Calculated properties

DFT (PBEsol) predicts that BiSb3SeTe5 [Imm2] (+1.5% biaxial strain in the (001) plane, other dimensions held) has a mean distance to the nearest neighbour of 3.067 Å, a shortest distance from Bi to its first shell of neighbours of 3.129 Å and a longest distance from Bi to its first shell of neighbours of 3.177 Å.

DFT (PBE) gives ZnMg4S2Te3 [Cm] (same cell size and shape as Cd4ZnS2Te3) a mean distance to the nearest neighbour of 2.641 Å and a mean distance from the Mg site to its 4 nearest neighbours of 2.713 Å.

r2SCAN meta-GGA gives ZnCdSSe [P3m1] ((0001) in-plane biaxial strain of +1.5%, no out-of-plane cell relaxation) a mean distance to the nearest neighbour of 2.475 Å, a shortest distance from Zn to its first shell of neighbours of 2.340 Å and a longest distance from Zn to its first shell of neighbours of 2.507 Å.

DFT (PBEsol) gives AuInS3 [Cc] (on the lattice of AuGaS3) a mean distance to the nearest neighbour of 2.389 Å and a mean distance from the In site to its 5 nearest neighbours of 2.584 Å.

DFT-LDA gives Ni6FeMn [P4/mmm] ([001] axis strained by +3%, remaining dimensions unchanged) a mean distance to the nearest neighbour of 2.437 Å, a shortest distance from Ni to its first shell of neighbours of 2.428 Å and a longest distance from Ni to its first shell of neighbours of 2.490 Å.

r2SCAN meta-GGA gives TiHfMg4O8 [P222_1] ((001) in-plane biaxial strain of +2.4%, no out-of-plane cell relaxation) a mean distance to the nearest neighbour of 2.003 Å, a shortest distance from Hf to its first shell of neighbours of 2.043 Å and a longest distance from Hf to its first shell of neighbours of 2.146 Å.

r2SCAN meta-GGA gives Cd5S4Se [Cm] (+3% biaxial strain in the (010) plane, other dimensions held) a mean distance to the nearest neighbour of 2.607 Å, a shortest distance from Se to its first shell of neighbours of 2.683 Å and a longest distance from Se to its first shell of neighbours of 2.708 Å.

DFT (PBE) gives Mg4PBr5 [P-62m] (same cell size and shape as Mg4PCl5) a mean distance to the nearest neighbour of 2.504 Å and a mean distance from the Br site to its 3 nearest neighbours of 2.589 Å.

r2SCAN meta-GGA predicts that a two-dimensional crystal of indium(III) iodide has a mean distance to the nearest neighbour of 2.939 Å, a height between the outermost atoms of 3.404 Å, a lattice constant a of 7.366 Å and a mean distance from the I site to its 2 nearest neighbours of 2.939 Å.

DFT (PBE) predicts that HfVO4 [P-4m2] (remark: doubtful) has a mean distance to the nearest neighbour of 1.981 Å.

DFT (PBEsol) predicts that Ca2ZrRuO6 [P4/mmm] (on the lattice of Sr2ZrRuO6) has a mean distance to the nearest neighbour of 2.148 Å and a mean distance from the Ca site to its 12 nearest neighbours of 2.845 Å.

DFT (PBEsol) gives TiZr2HfO8 [Pm] ((001) in-plane biaxial strain of +2.4%, no out-of-plane cell relaxation) a mean distance to the nearest neighbour of 2.025 Å, a shortest distance from Zr to its first shell of neighbours of 2.068 Å and a longest distance from Zr to its first shell of neighbours of 2.361 Å.